Zr3Te4 [P63/m] by r2SCAN+rVV10 => reflectance (450 nm) 31 %, reflectance (550 nm) 33 %, reflectance (633 nm) 35 %, reflectance (650 nm) 34 %
CuTiS3 [No. 62] by r2SCAN meta-GGA => reflectance (450 nm) 40 %, reflectance (550 nm) 38 %, reflectance (633 nm) 34 %, reflectance (650 nm) 33 %
Sr2CaSnO [P4/mmm] by r2SCAN+rVV10 => reflectance (450 nm) 35 %, reflectance (550 nm) 34 %, reflectance (633 nm) 34 %, reflectance (650 nm) 34 %
ScW5Mo6 [No. 71] by r2SCAN meta-GGA => reflectance (450 nm) 54 %, reflectance (550 nm) 55 %, reflectance (633 nm) 59 %, reflectance (650 nm) 60 %
Ni2AuGe4 [No. 166] by r2SCAN meta-GGA => reflectance (450 nm) 61 %, reflectance (550 nm) 58 %, reflectance (633 nm) 61 %, reflectance (650 nm) 61 %
LaNiPdAl [No. 186] by r2SCAN meta-GGA => reflectance (450 nm) 51 %, reflectance (550 nm) 58 %, reflectance (633 nm) 51 %, reflectance (650 nm) 50 %
HfZr3Bi4 [Pmmn] by r2SCAN+rVV10 => reflectance (450 nm) 51 %, reflectance (550 nm) 52 %, reflectance (633 nm) 52 %, reflectance (650 nm) 52 %
Y2Pd2Cu3 [No. 12] by r2SCAN meta-GGA => reflectance (450 nm) 49 %, reflectance (550 nm) 51 %, reflectance (633 nm) 62 %, reflectance (650 nm) 63 %
Pd2Cu3 [No. 123] by r2SCAN meta-GGA => reflectance (450 nm) 57 %, reflectance (550 nm) 62 %, reflectance (633 nm) 65 %, reflectance (650 nm) 66 %
BiIn2TeO8 [No. 65] by r2SCAN meta-GGA => reflectance (450 nm) 17 %, reflectance (550 nm) 15 %, reflectance (633 nm) 13 %, reflectance (650 nm) 13 %
ScNb4C4 [No. 87] by r2SCAN meta-GGA => reflectance (450 nm) 48 %, reflectance (550 nm) 53 %, reflectance (633 nm) 52 %, reflectance (650 nm) 51 %
CaYAuGa [P4mm] by r2SCAN meta-GGA => reflectance (450 nm) 48 %, reflectance (550 nm) 58 %, reflectance (633 nm) 62 %, reflectance (650 nm) 62 %
Nb14WRh [No. 65] by r2SCAN meta-GGA => reflectance (450 nm) 57 %, reflectance (550 nm) 61 %, reflectance (633 nm) 63 %, reflectance (650 nm) 64 %
AuRh2Se4 [No. 227] by r2SCAN meta-GGA => reflectance (450 nm) 49 %, reflectance (550 nm) 45 %, reflectance (633 nm) 41 %, reflectance (650 nm) 41 %
SrRuSi [No. 129] by r2SCAN meta-GGA => reflectance (450 nm) 37 %, reflectance (550 nm) 32 %, reflectance (633 nm) 30 %, reflectance (650 nm) 31 %
Ti3Rh2Ga3 [P-62m] by r2SCAN meta-GGA => reflectance (450 nm) 51 %, reflectance (550 nm) 53 %, reflectance (633 nm) 61 %, reflectance (650 nm) 61 %
EuMoF6 [R-3] by r2SCAN+U => reflectance (450 nm) 4 %, reflectance (550 nm) 4 %, reflectance (633 nm) 3 %, reflectance (650 nm) 3 %
MgIn5 [No. 12] by r2SCAN meta-GGA => reflectance (450 nm) 90 %, reflectance (550 nm) 90 %, reflectance (633 nm) 90 %, reflectance (650 nm) 90 %
ZnIn3 [No. 123] by r2SCAN meta-GGA => reflectance (450 nm) 92 %, reflectance (550 nm) 92 %, reflectance (633 nm) 92 %, reflectance (650 nm) 92 %
Ag2Zn5Ga5 [No. 12] by r2SCAN meta-GGA => reflectance (450 nm) 81 %, reflectance (550 nm) 81 %, reflectance (633 nm) 81 %, reflectance (650 nm) 82 %
Cu2PdAsSe4 [No. 82] by r2SCAN meta-GGA => reflectance (450 nm) 36 %, reflectance (550 nm) 35 %, reflectance (633 nm) 30 %, reflectance (650 nm) 29 %
BiInSbO6 [No. 102] by r2SCAN meta-GGA => reflectance (450 nm) 14 %, reflectance (550 nm) 19 %, reflectance (633 nm) 15 %, reflectance (650 nm) 15 %
La2IrSi [No. 11] by r2SCAN meta-GGA => reflectance (450 nm) 45 %, reflectance (550 nm) 48 %, reflectance (633 nm) 46 %, reflectance (650 nm) 47 %
C15 ZrZn2 by r2SCAN meta-GGA => reflectance (450 nm) 42 %, reflectance (550 nm) 51 %, reflectance (633 nm) 59 %, reflectance (650 nm) 59 %
PdF4 [No. 64] by r2SCAN+rVV10 => reflectance (450 nm) 17 %, reflectance (550 nm) 19 %, reflectance (633 nm) 16 %, reflectance (650 nm) 15 %
Pd2Ag5Au4 [No. 10] by r2SCAN meta-GGA => reflectance (450 nm) 57 %, reflectance (550 nm) 63 %, reflectance (633 nm) 65 %, reflectance (650 nm) 65 %
CuGaAl2 [No. 63] by r2SCAN meta-GGA => reflectance (450 nm) 80 %, reflectance (550 nm) 80 %, reflectance (633 nm) 80 %, reflectance (650 nm) 79 %
MgCu4As2 [P42/mnm] by r2SCAN meta-GGA => reflectance (450 nm) 54 %, reflectance (550 nm) 57 %, reflectance (633 nm) 49 %, reflectance (650 nm) 48 %
Zr5Ru3 [No. 123] by r2SCAN meta-GGA => reflectance (450 nm) 56 %, reflectance (550 nm) 56 %, reflectance (633 nm) 53 %, reflectance (650 nm) 53 %
Sc5Ni4Zn [No. 123] by r2SCAN meta-GGA => reflectance (450 nm) 37 %, reflectance (550 nm) 33 %, reflectance (633 nm) 36 %, reflectance (650 nm) 38 %
Ca2ScPt3Ge4 [No. 115] by r2SCAN meta-GGA => reflectance (450 nm) 50 %, reflectance (550 nm) 52 %, reflectance (633 nm) 48 %, reflectance (650 nm) 48 %
La6NiGa2 [P-62m] by r2SCAN meta-GGA => reflectance (450 nm) 62 %, reflectance (550 nm) 63 %, reflectance (633 nm) 67 %, reflectance (650 nm) 66 %